BeLiPO<sub>4</sub> (I2<sub>1</sub>2<sub>1</sub>2<sub>1</sub>, no. 24); r2SCAN; computed direct gap E<sub>g</sub>^dir 7.03 eV
TaLaNaKO<sub>5</sub> (P4/nmm, no. 129); HSE06; computed direct gap E<sub>g</sub>^dir 5.21 eV
K<sub>2</sub>PH<sub>2</sub> (Cm, no. 8); r2SCAN; formation energy from the elements -0.32 eV/atom
MnNbO4 (P21/c); r2SCAN; maximum on-site magnetic moment 3.17 Bohr magnetons; magnetization 0.00 T; E(lowest non-FM order) − E(FM) -27.3 meV per magnetic atom
Ti3Mo2Os3 (R3m); r2SCAN; atomic volume 14.9 Å³ per atom
NbCrO<sub>4</sub> (Pnc2, no. 30); r2SCAN+rVV10; maximum on-site magnetic moment 2.39 Bohr magnetons; magnetization 0.55 T; E(lowest non-FM order) − E(FM) 2.8 meV per magnetic atom
GaMnSr<sub>2</sub>O<sub>6</sub> (Fm-3m, no. 225); r2SCAN; net magnetization 0.39 μ_B/atom
ReSc<sub>2</sub>LuC<sub>4</sub> (Immm, no. 71); r2SCAN; density 8.59 g/cc; cohesive energy E<sub>c</sub> 6.76 eV/atom; DOS at the Fermi level 0.17 per eV per atom
OsFeTiGe (F-43m, no. 216); r2SCAN; elastic shear modulus 128 GPa; E 329 GPa
SbB3O6 (C2); r2SCAN+D4; density 3.85 g/cc; ΔE vs. competing phases -26 meV/atom
Cu<sub>10</sub>PaSr (R3m, no. 160); r2SCAN (remark: the magnetic order is undecided); net magnetization 0.02 μ_B/atom
RbSb4O6I (P6/mmm); HSE06; net magnetization 0.00 μ_B/atom